| Compound | System | Functional | ⁶⁹Ga quadrupolar coupling constant C_Q [MHz] | η_EFG | Local spin population from Voronoi analysis [electrons] | Integrated s spin density inside the atomic PAW sphere [electrons] | Atomic p spin population ρ_p (PAW sphere) [electrons] | Atomic d spin population ρ_d (PAW sphere) [electrons] |
|---|---|---|---|---|---|---|---|---|
| GaN | In–Fe complex (In(Ga)–Fe(Ga)), charge 0, spin 5/2, about Cs symmetry, nucleus: Ga with 4 N at 1.94 to 1.95 Å, 3.17 Å from the atom with the most spin, mean of 2 alike | HSE06 hybrid DFT | -2.09 | 0.76 | 0.008 | 0.002 | 0.004 | 0.004 |